| compound | symmetry | case | functional | remark | result |
|---|---|---|---|---|---|
| PbSnS2 | C2/m | - | SCAN | - | calculated occupied-unoccupied gap 0.031 eV |
| Hf2Ge | I4/mcm | - | DFT (LDA) | - | DOS within ~0.4 eV of EF 0.456 states/eV per atom |
| Ni₇Cu₂ intermetallic | P6̄2m, #189 | (101̄0)-oriented surface, 17.6 Å film | DFT-PBEsol | - | specific surface energy 2.05 J m-2 |
| Ni₂Cu₇ intermetallic | P3̄1m, #162 | - | DFT-PBEsol | - | incompressibility 183 GPa |
| VGa₂Al₈ intermetallic | P1̄, #2 | (001)-oriented surface, 6.9 Å film | hybrid DFT (HSE06) | - | work function Φ 4.47 eV |
| Sc₂SiSe (112̄0) surface | R3̄m, #166 | 11.3 Å film | MS-B86bl | - | DOS within ~0.2 eV of EF 0.309 states/eV per atom |
| CaCO3 | P-1 | (001) surface, 12.5 Å film | HISS | - | ionization potential 7.91 eV |
| TlSe-type InGaSe2 | I4/mcm | (100) surface, 8.1 Å film | DFT (LDA) | - | calculated band gap Eg 0.00 eV |
| barium hafnium arsenide (BaHfAs₂) | P6₃/mmc, #194 | (112̄0)-oriented surface, 10.0 Å film | DFT (LDA) | - | DOS within ~0.2 eV of EF 0.267 states/eV per atom |
| LaPtGa₃ intermetallic | I4mm, #107 | (100)-oriented surface, 8.7 Å film | DFT-PBEsol | - | work function Φ 4.03 eV |
| Pb₂CdSeTe₂ (100) surface | Imm2, #44 | 8.7 Å film | hybrid DFT (HSE06) | - | CBM depth below vacuum 3.98 eV |
| calcium indium oxide (Ca₆InO₈) | Fm3̄m, #225 | neutral In_Ca, 30-atom cell | AM05 | - | DOS within ~0.4 eV of EF 0.488 states/eV per atom |
| 2H-tungsten(IV) telluride | - | nanosheet, 2 layers | rev-vdW-DF2 | doubtful | electron effective mass 0.46 m_0 |
| Au4In10Bi | P-1 | neutral Au vacancy (site 1 of 2), 30-atom cell | r2SCAN+SOC | - | DOS within ~0.4 eV of EF 0.371 states/eV per atom |
| ordered Al₀.₂₅In₀.₇₅Br₃ | C2, #5 | - | HSE06+D3 | - | volume 31.6 Å3/atom |
| CsCo2S2 | I4/mmm | (100) surface, 3.7 Å film | DFT-PBEsol | - | DOS within ~0.2 eV of EF 0.917 states/eV per atom; degree of spin polarisation around EF -53.88 %; maximum atom-resolved spin moment 0.436 μB |
| CaPd₂Zn₂ intermetallic | P4/mbm, #127 | Ag_Pd, 1 in 12 | r2SCAN+SOC | - | DOS within ~0.4 eV of EF 0.336 states/eV per atom |
| copper(I) tetracyanoborate (CuBC₄N₄) | P4̄3m, #215 | Bi_C, 1 in 16 | DFT (r2SCAN) | doubtful | net spin magnetic moment per cell 1 μB |
| In₅As₃S₃ | Pm, #6 | - | DFT (r2SCAN) | - | lattice parameter along the a axis 4.193 angstrom; b 12.53 angstrom; unit-cell parameter c 5.997 angstrom |
| SnGeO4 | Cmmm | - | rigid-ion Morse (force field) | - | volume 10.6 Å3/atom |
| TiCuAl₆ intermetallic | Cmmm, #65 | neutral Cᵢ, 32-atom cell, from the pure elements | PET-OMAD-S (machine-learned potential) | - | energy of formation 1.58 eV |
| Ti₆RhNi₅ intermetallic | C2/m, #12 | (100)-oriented surface, 6.4 Å film | DFT-PBEsol | - | work function Φ 4.03 eV |
| Sr₂Ag₆Sn intermetallic | P3̄m1, #164 | (112̄0)-oriented surface, 11.9 Å film | DFT-PBEsol | - | specific surface energy 0.82 J m-2 |
| Sr3LaFe4O12 | Im-3m | neutral La-on-Sr antisite, 40-atom cell | DFT (r2SCAN) | - | DOS within ~0.4 eV of EF 0.226 states/eV per atom; net spin magnetic moment per cell 32.65 μB; maximum atom-resolved spin moment 3.437 μB |